Calculated properties

At the HSE06 ΔSCF on r2SCAN+rVV10 geometries level, a C atom (in C12H33HfN4; bonded to 3 H and N; one of 4 alike) of reacted Hf(NEtMe)4 (turned into C12H33HfN4 (with H from the slab, on O)) on a-HfO2 (6.7 OH/nm²) (coverage 0.42 per nm²) (remark: its lab check passed, but had no case like this; one small patch, and a learned potential made the glass; other products may be lower) shows a C 1s core-level binding energy (CLBE, from the surface's pre-adsorption vacuum level, aligned to one measured peak) of 289.63 eV.

According to r2SCAN ΔSCF on r2SCAN+rVV10 geometries, a C atom (in C6H17HfN2S; bonded to 2 H, N and C; one of 2 alike) of the adsorbed product of the step O-Hf(NEtMe)3* + H2S → O-Hf(NEtMe)2(SH)* + HNEtMe (earlier: Hf(NEtMe)4 binds at O-H and loses NEtMe as HNEtMe) on α-cristobalite SiO2 (101) with silanol number α_OH = 4.9 nm⁻² (single silanols) (coverage 0.61 per nm²) (remark: its lab check passed, but had no case like this; the product may have lower forms) has a C 1s core-level binding energy (CLBE, from the surface's pre-adsorption vacuum level, aligned to one measured peak) of 290.55 eV.

According to HSE06 ΔSCF on r2SCAN+rVV10 geometries, a C atom (bonded to H, 2 C and Zr; one of 5 alike) of intact adsorbed ZrCp(NMe2)3 on a-Al2O3 (7.2 OH/nm²) (coverage 0.45 per nm²) (remark: its lab check passed, but had no case like this; one small patch, and a learned potential made the glass; the surface is metastable, as it has a lower form; at best metastable, as a reacted form is lower; a bond of the surface opens) has a C 1s core-level binding energy (CLBE, from the surface's pre-adsorption vacuum level, aligned to one measured peak) of 290.37 eV.